| compound | space group | system | functional | remark | specific surface energy [J/m²] |
|---|---|---|---|---|---|
| PdPt5Ge3 | Amm2 | (010) surface, 17.3 Å film | MACE-MPA-0 (machine-learned potential) | - | 1.22 |
| TiNiSi2 | Pmn21, #31 | (100)-oriented surface, film thickness 7.6 Å | DFT-PBEsol | - | 1.63 |
| hexagonal Pd2Ge | - | (10-10)-oriented surface, film thickness 11.5 Å | DFT (LDA) | - | 1.73 |
| BeGeAs2 | R3m | (11-20) surface, 9.7 Å film | RPBE | doubtful: it includes the strain energy of another functional's geometry | 0.58 |
| WMoGe2Si2 | C2/m, #12 | (110)-oriented surface, film thickness 12.2 Å | rev-vdW-DF2 | doubtful: it includes the strain energy of another functional's geometry | 1.94 |
| β-platinum(II) iodide | P21/c, #14 | (010)-oriented surface, film thickness 17.0 Å | DFT-PBE | doubtful: it includes the strain energy of another functional's geometry | 0.38 |
| GaAl2P3 | P3m1, #156 | (11-20)-oriented surface, film thickness 7.7 Å | DFT-PBEsol | - | 0.94 |
| InGa3AlP5 | R3m, #160 | (11-20)-oriented surface, film thickness 7.8 Å | PET-OMAD-S (machine-learned potential) | - | 0.82 |
| monoclinic GaAlO3 | - | (100)-oriented surface, film thickness 17.9 Å | PET-OMat-S (machine-learned potential) | - | 0.41 |
| Sr2ZrTiO6 | I4/m, #87 | (100)-oriented surface, film thickness 8.4 Å | DFT-PBE | doubtful: it includes the strain energy of another functional's geometry | 1.00 |
| CoPtGeSi | Pmc21, #26 | (010)-oriented surface, film thickness 18.1 Å | DFT (LDA) | doubtful: it includes the strain energy of another functional's geometry | 2.11 |
| CaZrNP | R3m, #160 | (11-20)-oriented surface, film thickness 3.5 Å | DFT-PBE | - | 0.71 |